Computed values

We ran HSE06 on r2SCAN geometries on an O atom (bonded to 1 Ga and 2 Zn at 1.83 to 2.07 Å) in amorphous In-Ga-Zn oxide (In:Ga:Zn = 1:3:6) (defect-free, quenched sample 4) (remark: such values missed their lab check; a learned potential made the glass) and found that its nuclear quadrupole coupling constant C_Q of ¹⁷O is -4.23 MHz.
When the γ-line for a rigid shift of 1/2[1-10] on the (111) plane of InP (F-43m, #216) (shuffle plane, 3% tension along the slip-plane normal, work done against that constant stress included) is calculated with PBEsol on r2SCAN geometries (remark: not checked against measurements), the γ_usf, relaxed parallel as well as perpendicular to the slip plane is 846 mJ/m².
When the 24 In atoms in low-density a-InGaZnO4 (ρ = 5.53 g/cm³) (no defects, quench #6) is calculated with DFT-r2SCAN (remark: such values missed their lab check, which had only other elements; a learned potential made the glass), the mean absolute C_Q(¹¹⁵In) (all sites) is 197 MHz, the site-averaged magnitude of the ¹¹⁵In NMR quadrupolar coupling C_Q (3 sites with 4 O in the first coordination shell) is 167 MHz, the site-averaged magnitude of the ¹¹⁵In NMR quadrupolar coupling C_Q (11 sites with 5 O in the first coordination shell) is 209 MHz and the site-averaged magnitude of the ¹¹⁵In NMR quadrupolar coupling C_Q (10 sites with 6 O in the first coordination shell) is 194 MHz.
When interstitial W in cubic BAs (F-43m) is calculated with r2SCAN with HSE06 band edges (remark: a lower state may be missing; such peaks were too low in GaN), the peak photon energy emitted if electron capture by the +1 charge state is radiative is 0.98 eV.